PW6B95-D3(BJ)//ωB97X-D3(BJ) run on encounter complex of RhCl₃ and SiH₄ en route to the oxidative-addition product RhH(SiH₃)Cl₃ in the gas phase, singlet (remark: not checked against measurements; a ground state's spin is unsure) finished: relative enthalpy ΔH at 298 K (isolated reactants taken as zero) = -52.2 kJ/mol